| Compound | Case | Method | Result |
|---|---|---|---|
| gaseous AlMe(OiPr) | name: isopropoxo(methyl)aluminium | ωB97M-V//ωB97X-D3(BJ) | Al 3s contribution to the hole orbital after ionisation without geometry relaxation 36 %; Al 3p contribution to the hole orbital after ionisation without geometry relaxation 30 %; C 2p contribution to the hole orbital after ionisation without geometry relaxation 12 %; O 2p contribution to the hole orbital after ionisation without geometry relaxation 8 %; share of the vertical-ionization hole orbital not accounted for by the isolated atoms' occupied shells 7 %; root-mean-square (RMS) radius of the orbital from which the electron is removed in vertical ionization 1.8 Å |
| gaseous AlCl(NH2) | name: amidochloroaluminium | ωB97M-V//ωB97X-D3(BJ) | Al 3s contribution to the hole orbital after ionisation without geometry relaxation 46 %; Al 3p contribution to the hole orbital after ionisation without geometry relaxation 25 %; Cl 3p contribution to the hole orbital after ionisation without geometry relaxation 12 %; N 2p contribution to the hole orbital after ionisation without geometry relaxation 4 %; share of the vertical-ionization hole orbital not accounted for by the isolated atoms' occupied shells 7 %; root-mean-square (RMS) radius of the orbital from which the electron is removed in vertical ionization 1.7 Å |